Relaxed structures from a DFT study of interstitial Cl near the interface of Si4O5N2 on Si(001)

They can include metastable forms and reference structures, such as a clean host or a free molecule. Learned potentials proposed many of the starting structures, and made any amorphous part.

A periodic cell (ClH6N22O54Si154, charge -1), relaxed in r2SCAN:
237
Lattice="11.5491 0 0 0 11.5491 0 -0.5436 -0.5228 28.8671" pbc="T T T"
O 10.916 7.242 0.162
O 0.367 11.375 0.318
O 3.26 11.362 0.311
Si 9.234 3.831 0.54
Si 10.272 11.415 0.503
Si 5.225 3.167 0.61
Si 2.232 3.568 0.633
Si 4.912 11.394 0.587
Si 4.708 7.974 0.892
Si 9.468 7.428 0.993
Si 2.359 7.724 1.069
Si 1.821 11.387 1.14
O 5.847 4.463 1.361
O 5.905 6.985 1.442
Si 9.528 1.794 1.808
Si 1.874 5.6 1.971
Si 9.502 9.566 1.951
Si 5.448 1.542 2.119
Si 1.82 1.873 2.233
Si 9.381 5.506 2.238
Si 5.386 9.741 2.205
Si 5.725 5.684 2.389
Si 1.739 9.488 2.437
Si 7.555 1.714 3.259
Si 7.492 9.584 3.305
Si 11.331 1.889 3.406
Si 11.455 5.581 3.385
Si 3.667 5.639 3.534
Si 11.265 9.505 3.543
Si 3.676 1.766 3.629
Si 7.597 5.618 3.714
Si 3.654 9.605 3.736
Si 11.32 -0.06 4.8
Si 7.543 3.586 4.832
Si 11.387 3.738 4.849
Si 11.348 7.521 4.803
Si 7.55 7.674 4.818
Si 7.54 11.431 4.765
Si 3.719 3.731 4.911
Si 3.682 7.569 4.907
Si 3.631 -0.071 5.053
Si 1.65 -0.081 6.247
Si 5.647 -0.109 6.218
Si 9.429 -0.089 6.186
Si 1.756 3.71 6.228
Si 5.645 3.682 6.243
Si 9.458 3.689 6.215
Si 1.716 7.571 6.201
Si 5.633 7.58 6.215
Si 9.452 7.588 6.205
Si 1.697 9.513 7.543
Si 1.719 1.807 7.612
Si 5.623 1.772 7.606
Si 9.457 1.786 7.603
Si 5.643 5.643 7.571
Si 9.419 5.646 7.56
Si 1.736 5.652 7.578
Si 5.61 9.509 7.569
Si 9.463 9.528 7.551
Si 3.672 1.764 8.926
Si 3.687 5.649 8.923
Si 11.354 5.647 8.939
Si 3.639 9.518 8.879
Si 7.536 9.513 8.923
Si 11.368 9.526 8.938
Si 7.531 1.779 8.961
Si 11.371 1.785 8.977
Si 7.53 5.648 8.964
Si 3.652 -0.151 10.296
Si -0.162 -0.137 10.348
Si 7.521 -0.141 10.335
Si -0.181 3.709 10.303
Si 3.677 3.69 10.264
Si 7.513 3.7 10.29
Si -0.175 7.607 10.281
Si 3.652 7.614 10.258
Si 7.527 7.603 10.289
Si 1.766 3.669 11.643
Si 5.587 3.701 11.637
Si 9.431 3.66 11.627
Si 9.459 7.624 11.635
Si 5.575 7.677 11.614
Si 1.77 -0.154 11.713
Si 5.559 -0.145 11.671
Si 9.454 -0.136 11.696
Si 1.743 7.575 11.664
Si 9.474 5.63 12.847
Si 5.528 5.712 12.852
Si 5.554 1.773 13.025
Si 1.75 5.599 12.967
Si 1.745 1.772 13.075
Si 9.437 1.778 13.067
Si 1.801 9.473 13.093
Si 5.608 9.537 13.117
Si 9.445 9.509 13.082
Si 7.507 5.788 14.045
Si -0.22 5.45 14.252
Si 3.687 5.685 14.316
Si -0.189 1.72 14.449
Si 7.472 1.735 14.388
Si -0.158 9.431 14.406
Si 3.67 1.825 14.451
Si 3.708 9.468 14.536
Si 7.55 9.636 14.518
Si 7.317 3.87 15.287
Si -0.134 7.374 15.531
Si 7.519 7.561 15.594
Si -0.193 -0.227 15.817
Si 3.727 -0.094 15.825
Si -0.271 3.624 15.838
Si 3.606 3.82 15.756
Si 3.724 7.483 15.881
Si 7.614 -0.007 16.06
Si 9.059 3.866 16.744
Si 5.617 4.454 16.807
Si 9.477 7.092 16.774
Si 5.769 6.807 16.948
Si 1.673 6.89 16.933
Si 1.738 0.175 17.035
H 1.724 1.673 17.054
Si 1.692 4.382 17.068
Si 5.575 -0.041 17.313
N 9.276 5.435 17.404
Si 9.67 -0.038 17.484
O 8.299 2.765 17.778
O 1.356 7.857 18.232
O 5.362 10.11 18.214
N 5.645 1.349 18.423
O 6.039 3.958 18.353
N 9.763 7.634 18.415
O 10.23 1.115 18.543
O 1.968 3.708 18.547
O 6.266 6.981 18.506
O 9.459 10.232 18.463
Si 6.898 2.601 18.607
Si 9.688 6.004 18.942
Si 1.835 -0.06 19.37
O 11.123 5.439 19.444
Si 9.371 8.932 19.423
N 3.555 -0.107 19.607
O 3.406 8.665 19.563
Si 4.422 9.936 19.555
Si 1.797 8.372 19.695
Si 4.533 1.321 19.784
Si 7.121 7.053 19.886
Si 10.859 1.316 20.046
N 1.036 1.482 19.955
Si 1.91 3.035 20.027
N 7.785 8.657 20.013
O 7.405 2.309 20.107
N 8.463 5.907 20.107
N 1.178 9.987 20.068
N 3.475 2.524 20.557
O 1.344 7.094 20.675
O 7.549 -0.309 20.802
Si 0.425 5.696 20.814
O 10.357 9.019 20.761
O 5.403 9.7 20.818
O 10.598 -0.013 20.92
O 10.141 2.496 20.9
H 6.12 6.823 20.927
O 1.304 4.287 20.965
Si 7.009 9.736 21.076
Si 7.042 1.178 21.235
Si -0.117 10.181 21.193
N 5.36 1.158 21.334
Si 8.989 5.635 21.72
N 10.716 5.873 22.003
H 2.888 0.514 22.053
Si 3.865 1.606 22.059
O 8.608 4.143 22.214
Si 9.249 2.665 22.273
O 7.994 1.64 22.456
O 8.068 6.692 22.525
O 7.324 9.268 22.604
O 0.508 10.332 22.686
Si 7.222 7.81 23.318
O 5.631 7.449 23.36
O 3.922 2.033 23.624
O 10.184 2.438 23.562
H 1.043 4.542 23.741
Si 10.933 6.147 23.699
O 10.817 7.725 24.079
N 0.812 5.393 24.239
Si 1.01 10.857 24.17
O 2.53 -0.129 24.311
H 7.036 4.38 24.327
O 3.236 8.125 24.33
O 9.609 5.521 24.418
O 0.086 0.554 24.62
Si 4.707 7.534 24.691
Si 3.603 0.97 24.863
Si 10.494 1.648 24.942
N 7.836 7.723 24.909
N 7.083 4.948 25.161
N 0.894 9.467 25.152
O 4.959 0.183 25.261
Si 8.369 6.06 25.317
O 4.591 6.045 25.354
Si 10.924 8.727 25.362
O 9.814 9.892 25.435
O 9.214 0.88 25.558
Si 2.199 8.452 25.555
N 5.383 8.636 25.824
Si 1.327 5.455 25.891
O 10.965 2.753 26.005
Si 7.07 8.798 26.03
N 7.296 10.504 25.982
O 3.091 1.805 26.134
O 2.366 4.228 26.121
O 1.759 6.997 26.093
Si 5.698 5.141 26.159
Si 8.908 10.989 26.231
Si 5.952 -0.097 26.535
N 5.079 3.625 26.673
O 10.882 7.891 26.736
O 2.954 9.239 26.737
Si 3.38 3.224 26.929
N 8.869 6.126 26.935
O 6.611 1.298 27.017
N 0.005 5.221 26.985
Si 4.492 9.147 27.197
Si -0.413 3.601 27.368
O 6.283 5.983 27.433
Si 10.464 6.476 27.423
O 7.476 8.346 27.537
Si 6.105 2.663 27.735
N 5.058 10.67 27.816
O 9.213 11.011 27.827
Si 7.615 6.758 27.951
O 0.701 2.826 28.223
Cl 3.354 5.643 28.347
O 4.673 8.075 28.348
O 7.425 3.373 28.371
O 9.882 3.62 28.361
N 3.179 2.82 28.646
H 1.276 7.524 28.601

A periodic cell (ClH6N22O54Si154, charge -1), relaxed in r2SCAN:
237
Lattice="11.5491 0 0 0 11.5491 0 -0.5436 -0.5228 28.8671" pbc="T T T"
O 3.118 0.084 0.13
O 10.925 7.184 0.15
O 0.338 11.439 0.303
Si 10.255 11.437 0.535
Si 4.743 11.53 0.474
Si 2.236 3.573 0.639
Si 9.298 3.836 0.558
Si 5.236 3.561 0.783
Si 4.604 7.888 0.763
Si 9.494 7.425 0.991
Si 2.277 7.707 1.05
Si 1.786 11.483 1.096
O 5.769 6.903 1.408
Si 9.526 1.796 1.838
Si 5.488 1.662 2.037
Si 1.829 5.588 1.977
Si 9.69 9.54 1.98
Si 5.068 9.769 1.968
Si 5.583 5.458 2.167
Si 9.389 5.502 2.238
O 6.693 9.874 2.232
Si 1.814 1.905 2.271
Si 1.816 9.54 2.383
Si 7.555 1.68 3.264
Si 11.33 1.891 3.435
Si 11.442 5.568 3.405
Si 7.803 9.567 3.385
Si 3.65 5.576 3.509
Si 3.723 1.753 3.597
Si 7.48 5.498 3.554
Si 11.402 9.501 3.562
Si 3.666 9.579 3.759
Si 7.54 7.564 4.735
Si 11.36 -0.064 4.817
Si 7.537 3.551 4.814
Si 11.39 7.507 4.808
Si 7.597 11.423 4.816
Si 3.71 3.694 4.912
Si 11.382 3.733 4.875
Si 3.701 7.52 4.878
Si 3.671 -0.074 5.037
Si 9.477 -0.091 6.217
Si 1.76 3.692 6.241
Si 5.646 3.664 6.234
Si 9.447 3.686 6.217
Si 1.751 7.541 6.203
Si 9.448 7.54 6.155
Si 5.653 7.553 6.184
Si 5.674 11.42 6.224
Si 1.695 -0.083 6.251
Si 1.722 9.496 7.531
Si 9.46 9.488 7.523
Si 1.734 1.795 7.626
Si 5.633 1.758 7.604
Si 9.473 1.789 7.615
Si 1.756 5.633 7.589
Si 5.654 5.628 7.559
Si 9.435 5.636 7.561
Si 5.625 9.478 7.554
Si 3.688 1.754 8.932
Si 3.707 5.635 8.926
Si 11.368 5.634 8.942
Si 3.656 9.499 8.874
Si 7.545 9.496 8.913
Si 11.375 9.499 8.911
Si -0.165 1.778 8.986
Si 7.539 1.769 8.961
Si 7.54 5.641 8.958
Si -0.162 -0.16 10.332
Si 3.663 -0.167 10.291
Si 7.528 -0.155 10.328
Si -0.167 3.701 10.311
Si 3.692 3.68 10.27
Si 7.525 3.693 10.287
Si -0.164 7.596 10.277
Si 3.664 7.602 10.26
Si 7.535 7.593 10.288
Si 1.779 3.663 11.647
Si 5.602 3.694 11.64
Si 9.44 3.652 11.627
Si 9.469 7.617 11.632
Si 5.585 7.669 11.616
Si 1.773 -0.169 11.702
Si 5.568 -0.155 11.669
Si 9.46 -0.148 11.69
Si 1.753 7.567 11.663
Si 9.482 5.624 12.846
Si 5.537 5.705 12.855
Si 5.564 1.764 13.023
Si 1.757 5.594 12.968
Si 1.749 1.76 13.069
Si 9.443 1.768 13.062
Si 1.806 9.467 13.091
Si 5.615 9.531 13.118
Si 9.45 9.502 13.082
Si 7.517 5.783 14.047
Si -0.215 5.446 14.252
Si 3.693 5.682 14.315
Si -0.184 1.715 14.446
Si 7.479 1.729 14.388
Si 3.675 1.819 14.445
Si -0.153 9.428 14.407
Si 3.713 9.467 14.536
Si 7.555 9.633 14.52
Si 7.322 3.864 15.287
Si -0.131 7.371 15.531
Si 7.524 7.558 15.593
Si -0.191 -0.229 15.818
Si 3.731 -0.094 15.826
Si -0.27 3.62 15.838
Si 3.606 3.816 15.753
Si 3.727 7.481 15.878
Si 7.617 -0.009 16.066
Si 9.058 3.862 16.75
Si 5.617 4.453 16.802
Si 9.48 7.091 16.776
Si 5.771 6.806 16.945
Si 1.677 6.887 16.931
Si 1.741 0.179 17.033
H 1.726 1.677 17.049
Si 1.693 4.38 17.066
Si 5.574 -0.036 17.319
N 9.274 5.434 17.405
Si 9.673 -0.038 17.487
O 8.296 2.767 17.788
O 1.36 7.856 18.228
O 5.356 10.114 18.216
N 5.642 1.351 18.436
O 6.034 3.962 18.35
N 9.763 7.634 18.418
O 1.966 3.711 18.549
O 6.263 6.988 18.503
O 9.469 10.231 18.465
O 10.226 1.114 18.551
Si 6.893 2.607 18.615
Si 9.681 6.004 18.945
Si 1.832 -0.055 19.368
O 11.115 5.437 19.446
Si 9.376 8.933 19.427
N 3.55 -0.102 19.615
O 3.405 8.668 19.566
Si 4.418 9.941 19.558
Si 1.795 8.375 19.691
Si 4.527 1.325 19.797
Si 7.116 7.065 19.884
N 1.031 1.485 19.956
Si 1.902 3.04 20.029
N 7.785 8.667 20.011
Si 10.855 1.316 20.054
O 7.389 2.329 20.12
N 8.453 5.914 20.108
N 1.174 9.989 20.059
N 3.466 2.53 20.564
O 1.339 7.098 20.671
O 7.541 -0.291 20.794
Si 0.417 5.702 20.813
O 10.36 9.022 20.767
O 5.402 9.707 20.817
O 10.602 -0.012 20.934
O 10.132 2.496 20.905
H 6.114 6.84 20.925
O 1.293 4.291 20.968
Si 7.008 9.752 21.069
Si 7.03 1.191 21.243
Si -0.109 10.183 21.197
N 5.349 1.168 21.351
Si 8.979 5.648 21.72
N 10.706 5.894 21.998
H 2.883 0.522 22.07
Si 3.851 1.622 22.071
O 8.605 4.154 22.216
Si 9.239 2.673 22.276
O 7.984 1.649 22.464
O 8.06 6.709 22.525
O 7.325 9.291 22.599
O 0.542 10.333 22.681
O 5.627 7.468 23.347
Si 7.217 7.834 23.312
O 3.885 2.072 23.632
O 10.167 2.445 23.569
H 0.992 4.53 23.711
Si 10.923 6.17 23.693
O 10.811 7.747 24.086
N 0.798 5.39 24.21
Si 1.023 10.864 24.173
H 7.025 4.419 24.313
O 3.229 8.144 24.322
O 2.538 -0.107 24.353
O 9.598 5.549 24.412
O 0.067 0.544 24.595
Si 4.705 7.561 24.679
Si 3.6 1.017 24.888
Si 10.494 1.648 24.939
N 7.827 7.764 24.906
N 7.075 4.982 25.151
N 0.887 9.479 25.159
O 4.997 0.292 25.27
Si 8.36 6.094 25.31
O 4.594 6.077 25.357
Si 10.915 8.743 25.378
Si 2.185 8.447 25.547
O 9.797 9.903 25.482
O 9.22 0.903 25.598
N 5.377 8.684 25.792
Si 1.321 5.442 25.857
O 11.007 2.746 25.987
Si 7.059 8.852 26.023
N 7.273 10.571 26.025
O 2.369 4.223 26.095
O 1.734 6.987 26.051
O 3.092 1.825 26.179
Si 5.698 5.166 26.16
Si 8.896 11.014 26.271
Si 5.92 -0.028 26.586
N 5.086 3.651 26.696
O 10.887 7.89 26.743
O 2.932 9.191 26.76
N 8.866 6.146 26.927
Si 3.383 3.252 26.958
N 0.007 5.208 26.962
Si 4.484 9.145 27.181
O 6.475 1.34 27.26
Si -0.373 3.583 27.353
O 6.297 5.991 27.44
Si 10.47 6.462 27.408
O 7.472 8.376 27.523
N 4.981 10.688 27.784
Si 6.089 2.805 27.872
Si 7.622 6.793 27.945
O 9.173 11.027 27.869
O 0.761 2.812 28.189
Cl 3.346 5.663 28.23
O 4.718 8.033 28.288
O 7.482 3.447 28.402
O 9.938 3.567 28.36
H 1.17 7.467 28.582
N 3.213 2.892 28.698

A periodic cell (ClH6N22O54Si154, net moment 1 μB), relaxed in r2SCAN:
237
Lattice="11.5491 0 0 0 11.5491 0 -0.5436 -0.5228 28.8671" pbc="T T T"
O 10.92 7.216 0.156
O 0.38 11.383 0.306
O 3.271 11.358 0.305
Si 9.243 3.828 0.538
Si 4.919 11.431 0.539
Si 10.282 11.422 0.492
Si 5.231 3.242 0.615
Si 2.229 3.58 0.623
Si 4.482 7.768 0.661
Si 9.476 7.424 0.989
Si 2.198 7.789 1.119
Si 1.827 11.425 1.128
O 5.767 4.631 1.276
O 5.657 7.179 1.63
Si 9.537 1.795 1.804
Si 9.531 9.567 1.939
Si 1.851 5.606 1.989
Si 5.458 1.574 2.123
Si 1.83 1.897 2.236
Si 9.374 5.506 2.231
Si 5.472 9.922 2.283
Si 5.653 5.743 2.438
Si 1.737 9.563 2.478
Si 7.57 1.729 3.262
Si 7.557 9.594 3.332
Si 11.335 1.894 3.405
Si 11.434 5.582 3.4
Si 3.68 1.753 3.636
Si 3.623 5.603 3.583
Si 11.259 9.514 3.567
Si 7.579 5.638 3.691
Si 3.685 9.556 3.722
Si 11.326 -0.046 4.812
Si 7.534 3.606 4.824
Si 11.352 7.523 4.815
Si 7.558 7.676 4.83
Si 7.558 11.452 4.778
Si 3.7 3.699 4.943
Si 11.384 3.735 4.857
Si 3.681 7.545 4.928
Si 3.651 11.449 5.04
Si 1.666 -0.089 6.245
Si 5.657 -0.111 6.219
Si 9.44 -0.074 6.202
Si 5.644 3.684 6.249
Si 9.45 3.702 6.214
Si 1.715 7.574 6.217
Si 5.64 7.581 6.224
Si 9.458 7.592 6.217
Si 1.742 3.701 6.251
Si 1.722 1.796 7.62
Si 5.625 1.771 7.608
Si 9.457 1.802 7.61
Si 5.646 5.643 7.577
Si 9.423 5.65 7.569
Si 1.738 5.651 7.589
Si 1.699 9.515 7.554
Si 5.614 9.511 7.576
Si 9.467 9.535 7.559
Si 3.676 1.763 8.931
Si 3.69 5.65 8.93
Si 11.356 5.648 8.948
Si 3.643 9.519 8.885
Si 7.54 9.514 8.929
Si 11.369 9.527 8.946
Si 7.531 1.779 8.965
Si 11.372 1.783 8.982
Si 7.532 5.649 8.97
Si 3.654 -0.151 10.3
Si 7.522 -0.14 10.34
Si -0.175 3.708 10.308
Si 3.68 3.69 10.268
Si 7.514 3.7 10.294
Si -0.173 7.608 10.287
Si 3.655 7.615 10.263
Si 7.529 7.604 10.293
Si -0.164 -0.136 10.355
Si 1.77 3.668 11.647
Si 5.59 3.7 11.642
Si 9.434 3.657 11.628
Si 9.461 7.623 11.639
Si 5.578 7.677 11.617
Si 1.771 -0.154 11.716
Si 5.561 -0.145 11.675
Si 9.453 -0.138 11.702
Si 1.746 7.575 11.667
Si 9.476 5.628 12.848
Si 5.529 5.712 12.854
Si 5.556 1.772 13.028
Si 1.753 5.599 12.969
Si 1.748 1.771 13.079
Si 9.438 1.777 13.07
Si 1.803 9.473 13.094
Si 5.61 9.537 13.12
Si 9.445 9.508 13.085
Si 7.509 5.786 14.046
Si -0.219 5.448 14.251
Si 3.689 5.683 14.317
Si -0.187 1.718 14.45
Si 7.474 1.733 14.389
Si -0.156 9.43 14.407
Si 3.673 1.823 14.453
Si 3.71 9.467 14.537
Si 7.551 9.634 14.52
Si 7.317 3.867 15.287
Si -0.132 7.372 15.53
Si 7.518 7.559 15.594
Si -0.191 -0.229 15.817
Si 3.73 -0.096 15.826
Si -0.271 3.622 15.836
Si 3.607 3.818 15.756
Si 3.724 7.482 15.88
Si 7.617 -0.01 16.061
Si 9.059 3.861 16.742
Si 5.618 4.452 16.807
Si 9.477 7.089 16.77
Si 5.767 6.804 16.947
Si 1.674 6.887 16.931
Si 1.741 0.173 17.033
H 1.726 1.671 17.053
Si 1.692 4.381 17.064
Si 5.579 -0.046 17.313
N 9.274 5.432 17.399
Si 9.672 -0.042 17.482
O 8.303 2.762 17.778
O 1.358 7.854 18.23
O 5.366 10.107 18.216
N 5.65 1.346 18.422
O 6.041 3.957 18.352
N 9.762 7.629 18.412
O 10.232 1.108 18.544
O 1.965 3.708 18.544
O 6.258 6.981 18.507
O 9.46 10.228 18.461
Si 6.901 2.6 18.607
Si 9.686 6 18.937
Si 1.838 -0.063 19.367
O 11.122 5.433 19.438
Si 9.372 8.928 19.419
N 3.557 -0.11 19.607
O 3.41 8.661 19.564
Si 4.425 9.932 19.555
Si 1.8 8.368 19.691
Si 4.536 1.318 19.778
Si 7.118 7.053 19.882
Si 10.863 1.31 20.045
N 1.038 1.478 19.953
Si 1.909 3.032 20.02
N 7.786 8.654 20.011
O 7.404 2.312 20.109
N 8.46 5.904 20.103
N 1.181 9.983 20.067
N 3.476 2.523 20.55
O 1.345 7.09 20.672
O 7.551 -0.309 20.801
Si 0.427 5.691 20.802
O 10.357 9.013 20.758
O 5.405 9.698 20.82
O 10.607 -0.015 20.929
O 10.141 2.492 20.895
H 6.125 6.823 20.931
O 1.303 4.282 20.964
Si 7.011 9.736 21.07
Si 7.042 1.177 21.234
Si -0.115 10.173 21.188
N 5.359 1.157 21.334
Si 8.988 5.628 21.709
Si 3.861 1.607 22.045
N 10.716 5.868 21.994
H 2.882 0.517 22.05
O 8.613 4.139 22.218
Si 9.25 2.658 22.265
O 7.994 1.637 22.458
O 8.075 6.681 22.535
O 7.332 9.267 22.601
O 0.508 10.305 22.688
Si 7.232 7.811 23.309
O 5.639 7.456 23.367
O 3.911 2.033 23.617
O 10.19 2.429 23.554
H 1.049 4.521 23.698
Si 10.938 6.133 23.682
O 10.836 7.709 24.081
N 0.813 5.358 24.216
Si 1.015 10.836 24.16
O 2.542 -0.159 24.307
H 7.051 4.371 24.319
O 3.246 8.125 24.341
O 9.623 5.513 24.424
O 0.098 0.537 24.615
Si 4.714 7.526 24.692
Si 3.608 0.95 24.835
Si 10.503 1.631 24.924
N 7.839 7.718 24.909
O 4.978 0.184 25.233
N 7.096 4.937 25.155
N 0.904 9.456 25.164
O 4.598 6.032 25.346
Si 8.378 6.056 25.305
Si 10.933 8.711 25.361
O 9.82 9.873 25.436
O 9.222 0.868 25.547
Si 2.197 8.428 25.556
Si 1.314 5.426 25.86
N 5.386 8.607 25.855
O 10.978 2.73 25.997
Si 7.079 8.792 26.03
N 7.302 10.498 25.977
O 3.094 1.769 26.125
O 2.383 4.231 26.149
Si 5.713 5.132 26.142
O 1.75 6.966 26.072
Si 8.918 10.979 26.221
Si 5.965 -0.089 26.507
N 5.082 3.62 26.666
O 10.888 7.875 26.738
O 2.949 9.16 26.782
Si 3.389 3.181 26.898
N 8.869 6.115 26.93
O 6.609 1.3 27.024
N 0.007 5.2 26.974
Si 4.497 9.152 27.204
Si -0.415 3.58 27.356
O 6.278 5.986 27.43
Si 10.466 6.457 27.412
O 7.485 8.344 27.54
Si 6.112 2.669 27.738
N 5.049 10.69 27.783
O 9.218 11.007 27.82
Si 7.624 6.754 27.941
O 0.697 2.809 28.223
Cl 3.422 5.72 28.231
O 9.883 3.61 28.349
O 7.426 3.38 28.377
O 4.7 8.199 28.48
N 3.184 2.882 28.633
H 1.19 7.503 28.604

A periodic cell (ClH6N22O54Si154, net moment 1 μB), relaxed in r2SCAN:
237
Lattice="11.5491 0 0 0 11.5491 0 -0.5436 -0.5228 28.8671" pbc="T T T"
O 3.102 0.11 0.114
O 10.938 7.178 0.153
O 0.324 11.444 0.298
Si 4.727 0.02 0.438
Si 10.239 11.446 0.527
Si 2.23 3.605 0.627
Si 9.299 3.837 0.554
Si 4.571 7.788 0.666
Si 5.239 3.585 0.776
Si 9.5 7.424 0.986
Si 2.21 7.768 1.093
Si 1.769 11.527 1.083
O 5.721 6.943 1.47
Si 9.516 1.8 1.833
Si 5.468 1.679 2.042
Si 1.827 5.605 1.987
Si 9.658 9.545 1.964
Si 4.999 9.814 1.975
Si 5.586 5.465 2.206
Si 9.393 5.503 2.231
O 6.61 9.773 2.225
Si 1.802 1.94 2.267
Si 1.783 9.601 2.403
Si 7.548 1.68 3.259
Si 11.317 1.899 3.431
Si 11.435 5.575 3.413
Si 7.765 9.541 3.372
Si 3.644 5.557 3.525
Si 3.703 1.751 3.597
Si 7.495 5.497 3.564
Si 11.358 9.506 3.564
Si 3.622 9.539 3.781
Si 7.538 7.557 4.744
Si 11.352 -0.057 4.814
Si 7.53 3.545 4.816
Si 11.383 7.511 4.812
Si 7.582 11.409 4.793
Si 3.7 3.679 4.927
Si 11.378 3.734 4.877
Si 3.692 7.488 4.9
Si 3.673 -0.083 5.029
Si 1.69 -0.095 6.243
Si 9.463 -0.098 6.205
Si 1.749 3.685 6.249
Si 5.643 3.66 6.238
Si 9.441 3.682 6.216
Si 1.738 7.534 6.214
Si 5.653 7.548 6.192
Si 9.444 7.538 6.164
Si 5.673 11.413 6.22
Si 1.718 9.492 7.535
Si 9.456 9.487 7.524
Si 1.733 1.783 7.624
Si 5.631 1.751 7.603
Si 9.465 1.78 7.609
Si 1.748 5.625 7.597
Si 5.65 5.622 7.565
Si 9.429 5.63 7.564
Si 5.621 9.476 7.557
Si 3.687 1.747 8.932
Si 3.702 5.63 8.93
Si 11.361 5.627 8.946
Si 3.653 9.495 8.876
Si 7.542 9.493 8.915
Si 11.37 9.495 8.912
Si -0.17 1.766 8.979
Si 7.537 1.763 8.96
Si 7.536 5.637 8.961
Si -0.164 -0.165 10.334
Si 3.663 -0.172 10.294
Si 7.526 -0.159 10.329
Si -0.17 3.689 10.307
Si 3.691 3.673 10.27
Si 7.522 3.687 10.287
Si -0.167 7.592 10.278
Si 3.662 7.597 10.261
Si 7.533 7.589 10.289
Si 9.439 3.645 11.625
Si 1.776 3.656 11.644
Si 5.6 3.689 11.64
Si 9.466 7.613 11.633
Si 5.584 7.666 11.617
Si 1.772 -0.173 11.702
Si 5.567 -0.159 11.67
Si 9.458 -0.153 11.691
Si 1.75 7.563 11.663
Si 9.482 5.619 12.843
Si 5.537 5.701 12.853
Si 5.564 1.76 13.024
Si 1.756 5.588 12.966
Si 1.75 1.756 13.069
Si 9.443 1.763 13.063
Si 1.806 9.463 13.091
Si 5.615 9.528 13.119
Si 9.449 9.498 13.082
Si 7.517 5.779 14.044
Si -0.215 5.442 14.25
Si 3.692 5.677 14.312
Si -0.184 1.711 14.446
Si 7.48 1.725 14.388
Si 3.675 1.815 14.446
Si -0.153 9.425 14.406
Si 3.713 9.464 14.535
Si 7.556 9.63 14.52
Si 7.322 3.86 15.285
Si -0.13 7.367 15.529
Si 7.525 7.554 15.591
Si -0.188 -0.232 15.818
Si 3.733 -0.098 15.826
Si -0.27 3.617 15.836
Si 3.607 3.813 15.752
Si 3.727 7.478 15.875
Si 7.619 -0.012 16.066
Si 9.059 3.859 16.748
Si 5.618 4.451 16.799
Si 9.48 7.088 16.773
Si 5.771 6.804 16.942
Si 1.678 6.886 16.929
Si 1.743 0.174 17.033
H 1.729 1.673 17.048
Si 1.693 4.379 17.063
Si 5.578 -0.039 17.319
N 9.273 5.431 17.402
Si 9.676 -0.041 17.486
O 8.299 2.763 17.786
O 1.363 7.858 18.225
O 5.36 10.112 18.216
O 6.036 3.961 18.347
N 5.647 1.349 18.434
N 9.764 7.631 18.415
O 1.964 3.712 18.546
O 6.262 6.989 18.501
O 9.473 10.228 18.464
O 10.23 1.107 18.553
Si 6.896 2.607 18.613
Si 9.681 6.002 18.941
Si 1.836 -0.057 19.369
O 11.115 5.435 19.443
Si 9.38 8.931 19.425
N 3.554 -0.103 19.616
O 3.41 8.666 19.566
Si 4.422 9.94 19.558
Si 1.8 8.374 19.688
Si 4.53 1.324 19.792
Si 7.116 7.067 19.88
N 1.035 1.484 19.955
Si 1.903 3.04 20.024
N 7.789 8.667 20.01
Si 10.86 1.311 20.054
O 7.389 2.335 20.121
N 8.453 5.916 20.107
N 1.18 9.988 20.064
N 3.468 2.532 20.557
O 1.343 7.096 20.668
O 7.544 -0.286 20.792
Si 0.422 5.702 20.805
O 10.363 9.02 20.767
O 5.406 9.708 20.819
O 10.614 -0.011 20.948
O 10.133 2.495 20.898
H 6.118 6.843 20.925
O 1.294 4.289 20.967
Si 7.013 9.756 21.063
Si 7.032 1.195 21.241
Si -0.104 10.177 21.2
N 5.35 1.17 21.351
Si 8.982 5.648 21.714
N 10.709 5.9 21.993
H 2.88 0.529 22.07
Si 3.85 1.628 22.061
O 8.614 4.156 22.22
Si 9.242 2.672 22.267
O 7.985 1.653 22.464
O 8.066 6.703 22.534
O 7.336 9.296 22.596
O 0.542 10.306 22.694
Si 7.228 7.841 23.306
O 5.634 7.487 23.359
O 3.879 2.079 23.627
O 10.179 2.441 23.557
H 0.995 4.515 23.683
Si 10.934 6.169 23.682
O 10.841 7.743 24.101
N 0.801 5.366 24.196
Si 1.032 10.852 24.172
H 7.039 4.426 24.305
O 2.55 -0.122 24.353
O 9.614 5.552 24.416
O 3.244 8.166 24.351
O 0.082 0.539 24.595
Si 4.716 7.568 24.687
Si 3.607 1.011 24.866
Si 10.506 1.643 24.922
N 7.838 7.767 24.904
N 7.089 4.983 25.147
N 0.908 9.486 25.194
O 5.008 0.297 25.253
Si 8.374 6.099 25.302
O 4.6 6.079 25.355
Si 10.933 8.741 25.39
O 9.808 9.897 25.49
O 9.229 0.902 25.585
Si 2.194 8.438 25.573
Si 1.309 5.429 25.837
N 5.392 8.666 25.829
O 11.018 2.74 25.976
O 1.72 6.972 26.035
Si 7.08 8.854 26.023
N 7.278 10.574 26.019
O 2.392 4.252 26.133
Si 5.714 5.173 26.146
O 3.099 1.813 26.172
Si 8.905 11.017 26.26
Si 5.932 -0.015 26.565
N 5.086 3.67 26.702
O 10.897 7.89 26.759
O 2.951 9.093 26.84
Si 3.393 3.233 26.935
N 8.873 6.142 26.924
N 0.01 5.2 26.96
O 6.477 1.352 27.249
Si 4.515 9.147 27.208
Si -0.376 3.573 27.342
O 6.296 6.011 27.435
Si 10.475 6.457 27.406
O 7.504 8.384 27.522
N 4.973 10.716 27.768
Si 6.096 2.815 27.866
Si 7.635 6.798 27.937
O 9.163 11.042 27.863
O 0.762 2.809 28.184
Cl 3.367 5.783 28.19
O 7.48 3.462 28.401
O 9.938 3.553 28.353
O 4.831 8.143 28.422
H 1.193 7.502 28.587
N 3.215 2.976 28.686
